Task: estimate the RPBE at r2SCAN's lattice result for a defect pair of a substitutional S impurity at the As site and a substitutional Sn impurity at the Ga site in GaAs (gallium monoarsenide) (charge state 0, C_3v symmetry) (remark: the structure may be metastable in r2SCAN).
Answer: average S–Ga bond length (3 bonds of the defect S, 64-site supercell, single k-point) 2.378 Å